First-principles data

compound & system & theory & remark & result \\
\hline
the gas-phase abstraction Ir(MeCp)(chd) + OH → Ir(cyclo[C(CH2)CHCHCHCH])(chd) + H2O & chd: 1,3-cyclohexadiene & PW6B95-D3(BJ)//ωB97X-D3(BJ) & the same calculation in ωB97M-V missed its lab check on activation energies & enthalpy barrier at 298 K with respect to the free reactants on the doublet potential energy surface -16.4 kJ mol⁻¹ \\
gas-phase reaction Zn(N(CH3)2)(C2H5) → ZnH(N(CH3)2) + C2H4 & - & RPBE//PBE0-D3(BJ) & the same calculation in ωB97M-V missed its lab check on main-group barriers & ΔH‡(298 K), single step 196.2 kJ mol⁻¹ \\